Simulation summary

Compound  Symmetry  Method  Result
monoclinic NiCu2F8  P21/c, No. 14  r²SCAN+U  formation energy -1.75 eV/atom
orthorhombic Rh5SrAs2  Immm, No. 71  r²SCAN  electrons per atom (filled shells, Rh 4d) 8.3; band centre from the Fermi level (filled shells, Rh 4d) -2.35 eV; electrons per atom (filled shells, As 4s) 1.6; band centre from the Fermi level (filled shells, As 4s) -12.31 eV; electrons per atom (filled shells, As 4p) 3.4; band centre from the Fermi level (filled shells, As 4p) -4.93 eV
monoclinic Ag2SiF7  C2/c, No. 15  r²SCAN+rVV10  mean Bader charge (Ag) 1.08 e; mean Bader charge (Si) 3.42 e; mean Bader charge (F) -0.80 e
trigonal Y3SbS2  P-3m1, No. 164  r²SCAN  field gradient Vzz (Sb) 2.58 ×10²¹ V/m²; field gradient's asymmetry (Sb) 0.00; quadrupole coupling size (Sb) 33.8 MHz; highest NQR line (Sb) 10.1 MHz; field gradient Vzz (S) -1.30 ×10²¹ V/m²; field gradient's asymmetry (S) 0.00
monoclinic ZnAl2Se4O12  Pc, No. 7  r²SCAN  nearest neighbours (Se–O) 1.66 Å; nearest neighbours (Al–O) 1.86 Å; nearest neighbours (Zn–O) 1.99 Å
orthorhombic AuSc4CSb  Cmcm, No. 63  r²SCAN  nearest neighbours (Sc–C) 2.23 Å; nearest neighbours (Sc–Au) 2.78 Å; nearest neighbours (Sc–Sb) 2.89 Å
Ba6Lu2Mo3O18  R-3m  r²SCAN  mean Bader basin volume (Ba) 22.2 Å³; mean Bader basin volume (Lu) 11.4 Å³; mean Bader basin volume (Mo) 8.5 Å³; mean Bader basin volume (O) 13.3 Å³
hexagonal Ir6WZr  P-6m2, No. 187  r²SCAN  states at the Fermi level 0.39 per eV per atom